Simulation summary

- aqueous cleavage of the Si-O bond of Si(CH3)-O at a corner of the cage Si4O6, whose other corners bear H (a cluster model of a low-k organosilicate) by HF2⁻, microsolvated by 3 extra waters, 1 mol/L etchant, associative route: ωB97M-V/SMD//B3LYP-D4 (remark: this method missed its lab check) electronic energy of the reactant complex relative to the separated reactants -27.6 kJ/mol, electronic energy of the first transition state relative to the separated reactants (Si-F forms) -18.8 kJ/mol, electronic energy of the intermediate relative to the separated reactants (adduct) -35.1 kJ/mol, electronic energy of the second transition state relative to the separated reactants (Si-O breaks and 2 H transfers) -23.4 kJ/mol, electronic energy of the product complex relative to the separated reactants -101.4 kJ/mol
- regular-density glassy SiO2 (structure created by bond switching), one Kr atom: transition-state theory on r2SCAN+rVV10 (remark: this method missed its lab check on average over such films; the glass is a bond-switching model; uncertain by an order of magnitude or more; this model of silica is too open, and so too permeable) log10 of the permeability in mol/(m s Pa) (dilute gas, 25 °C, median over 5 cells) -40.1, log10 of the permeability in mol/(m s Pa) (dilute gas, 200 °C, median over 5 cells) -30.6, log10 of the permeability in mol/(m s Pa) (dilute gas, 400 °C, median over 5 cells) -25.8, log10 of the permeability in mol/(m s Pa) (dilute gas, 900 °C, median over 5 cells) -20.9